Simulation summary

[rev-vdW-DF2] surface step AlH(acac)* → AlH* + acac* on the Ir(111) surface, acac: acetylacetonate (remark: this method missed its lab check; the barrier may be far too high, as the path may not begin at the reactant's lowest pose; DFT didn't follow the whole path): energy barrier for the surface reaction from the adsorbed initial state = 2.01 eV
[rev-vdW-DF2] splitting of an adsorbed B2 molecule into 2 B adatoms on Mo(321) (remark: this method missed its lab check): energy barrier for the surface reaction from the adsorbed initial state = 1.08 eV
[optB88-vdW//rev-vdW-DF2] the reaction Ru(cymene)(tmm)* → Ru(cymene)* + tmm* on Ru(0001), cymene: p-cymene, tmm: trimethylenemethane (remark: the same calculation in rev-vdW-DF2 missed its lab check; the path may rise further; only an estimate, as no saddle converged): energy barrier for the surface reaction from the adsorbed initial state = 1.34 eV, apparent activation energy relative to the gas-phase reactant = -0.39 eV
[rev-vdW-DF2] reaction Rh(EtCp)(chd)* → Rh(cyclo[CH2CHCHCHCHCH])(EtCp)* + H* on Rh(111), chd: 1,3-cyclohexadiene (remark: this method missed its lab check): energy barrier for the surface reaction from the adsorbed initial state = 0.77 eV, apparent activation energy relative to the gas-phase reactant = -0.73 eV